With r²SCAN, we obtain for WNi12Sn3 in P4/mmm a ρ × λ (worst axis) of 67.7 ×10⁻¹⁶ Ω m².
Calculations on NiPt$_{5}$ in P$\bar{6}$2m with r²SCAN yield an ε″ (interband, 0.5 eV) of 143, an ε″ (interband, 0.75 eV) of 78, an ε″ (interband, 1 eV) of 51, an ε″ (interband, 1.25 eV) of 37, an ε″ (interband, 1.5 eV) of 31 and an ε″ (interband, 2 eV) of 20.